1. BN (space group F-43m), Mg on B's site, charge +1, 2 unpaired electrons: DFT (PBEsol) (remark: rough, as its spin state depends on the k-points) Mg self-force constant along the softest principal axis 24.3 eV/Å², intermediate principal value of the onsite force-constant tensor Φ$_{ii}$ of the magnesium atom 24.3 eV/Å², maximum principal value of the onsite force-constant tensor Φ$_{ii}$ of the magnesium atom 28.3 eV/Å²